An antimony-for-silicon substitution (site 1 of 2) in trigonal Ti2SiMoC4 (P3m1, #156) (sublattice concentration 1/6) was studied in r2SCAN, where its density of states within about 0.4 eV of the Fermi level equals 0.383 states/eV per atom. Within MS1, the orthorhombic KTlCdSnTe4(001) surface (I222, #23) (film thickness 12.7 Å) (remark: doubtful: it includes the strain energy of another functional's geometry) is found to have a surface energy of 0.1 J/m2. RbLiGeF6 (P312) was studied in HISS+SOC (remark: doubtful), where its hole mass (harmonic mean over directions) equals 5.829 m_e. Within r2SCAN, the (100) surface of CsCNSe (Pnma) (12.1 Å film) is found to have a surface energy of 0.1 J/m2. Within PBEsol, a carbon-for-silicon substitution (site 1 of 4) in monoclinic SiO2 (C2, #5) (dopant: C, 25%) is found to have a lattice constant a of 7.028 Å, a lattice constant b of 11.16 Å, a lattice constant c of 4.650 Å, a mean distance from the doped site to its 4 nearest neighbours of 1.385 Å and a change in volume per atom of -18.12 %. Within LDA, the orthorhombic AgGaS2(010) surface (film thickness 11.9 Å) is found to have an electron affinity of 4.6 eV. Within SevenNet-l3i5 (machine-learned potential), the tetragonal EuIr2Si2(100) surface (I4/mmm, #139) (film thickness 4.1 Å) is found to have a surface energy of 1.6 J/m2. Within rev-vdW-DF2, Ta3WSeTe7 (Cm) is found to have a volume of 26 Å³/atom. A neutral vacant palladium site (site 1 of 5) in tetragonal ZrTiPd14 (P4/mmm, #123) (32-site supercell) was studied in PBEsol, where its density of states within about 0.4 eV of the Fermi level equals 0.994 states/eV per atom. Within HSE06+D3(BJ), Hf2TiSnS8 (C2/m) is found to have a computed band gap of 1.2 eV. Within PET-OMAD-S (machine-learned potential), a neutral vacant aluminum site (site 2 of 4) in rhombohedral Hf3NbAl8 (R3m, #160) (48-site supercell, all Δμ = 0 relative to the elemental phases) is found to have a defect formation energy of 1.5 eV. Within HSE06, orthorhombic Ag2Cu7Al3 (Imm2, #44) is found to have a density of states within about 0.4 eV of the Fermi level of 0.228 states/eV per atom. orthorhombic Zr10Ti2PdIn3 (Pmm2, #25) (pair in the far arrangement) was studied in HSE06 (remark: doubtful: it includes the strain energy of another functional's geometry), where its interaction energy of the pair (negative for attraction) equals -0.089 eV. Within r2SCAN, neutral nickel on the silver site in tetragonal Ni2AgAl3 (P4/mmm, #123) (24-site supercell, all Δμ = 0 relative to the elemental phases) is found to have a defect formation energy of -0.6 eV. the tetragonal HfAuAg(100) surface (P4/nmm, #129) (film thickness 6.9 Å) was studied in TM (remark: doubtful: it includes the strain energy of another functional's geometry), where its surface energy equals 2.0 J/m2. A selenium-for-magnesium substitution in tetragonal MgGeAs2 (I-42d, #122) (sublattice concentration 1/10) was studied in PBEsol, where its computed widest gap near the Fermi level equals 0.709 eV and its computed gap between filled and empty levels equals 0.709 eV. rhombohedral CdGa4Sb4S (R3m, #160) was studied in MACE-MPA-0+D3(BJ) (machine-learned potential) (remark: without LO-TO splitting), where its top optical phonon equals 305 cm-1. Within HSE03, a neutral vacant molybdenum site (site 2 of 4) in cubic TaMo15 (Pm-3m, #221) (32-site supercell) is found to have a density of states within about 0.4 eV of the Fermi level of 0.505 states/eV per atom. The (001) surface of Mn (Pm-3n) (11.5 Å film) was studied in PBEsol (remark: doubtful), where its density of states within about 0.2 eV of the Fermi level equals 1.526 states/eV per atom, its spin polarisation near the Fermi level equals 2.34 % and its largest spin moment on one atom equals 3.395 μB. Within r2SCAN, TaVGe (P4/nmm) is found to have a density of states within about 0.2 eV of the Fermi level of 0.535 states/eV per atom. Within LDA, the trigonal AgInSe2(11-20) surface (P3m1, #156) (film thickness 6.4 Å) is found to have an ionization energy of 5.5 eV. A neutral vacant nickel site in cubic perovskite KNiF3 (40-site supercell, all Δμ = 0 relative to the elemental phases) was studied in TPSS (remark: doubtful: it includes the strain energy of another functional's geometry), where its defect formation energy equals 2.9 eV. A gold-for-platinum substitution (next to 12 Pt) in rhombohedral Ru2Pt3 (R-3m, #166) (sublattice concentration 1/21) was studied in PET-OMAD-S (machine-learned potential), where its substitution energy equals 0.3 eV. A rhenium-for-platinum substitution in orthorhombic PtSi (sublattice concentration 1/16) was studied in r2SCAN+SOC (remark: doubtful: it includes the strain energy of another functional's geometry), where its substitution energy equals 0.6 eV. Within PBEsol+DMFT, cubic CrIr7 (Fm-3m, #225) is found to have a largest lasting moment of a d shell in the paramagnet of 1.250 μB and a largest instantaneous moment of a d shell of 2.406 μB. Within PBEsol, the rhombohedral CoAgCu5(11-20) surface (R3m, #160) (film thickness 6.5 Å) is found to have a spin polarisation near the Fermi level of -38.72 % and a largest spin moment on one atom of 1.785 μB. monoclinic Mn2Ag2AlS6 (C2/m, #12) was studied in HSEsol, where its density of states within about 0.4 eV of the Fermi level equals 0.144 states/eV per atom, its spin polarisation near the Fermi level equals 99.62 % and its largest spin moment on one atom equals 3.518 μB. Within r2SCAN, the tetragonal CaLa2Cu2O6(101) surface (I4/mmm, #139) (film thickness 11.1 Å) is found to have a mean distance to the nearest neighbour of 2.102 Å, a distance between the film's outermost nuclei of 10.66 Å and a shortest distance between two atoms of 1.879 Å. Within r2SCAN+rVV10, the orthorhombic Co3Cu2Al8(110) surface (Cmmm, #65) (film thickness 6.5 Å) is found to have a work function of 4.3 eV. Within rSCAN, pyrochlore Sc2Si2O7 (Fd-3m, #227) is found to have a computed band gap of 4.3 eV. Within PBEsol, a zirconium-for-tantalum substitution (site 2 of 4) in trigonal Ta4V5WC5 (P3m1, #156) (dopant: Zr, 8.33%) is found to have a density of states within about 0.4 eV of the Fermi level of 0.508 states/eV per atom. Within LDA, the (11-20) surface of VPdS2 (P-6m2) (9.2 Å film) is found to have a work function of 4.8 eV.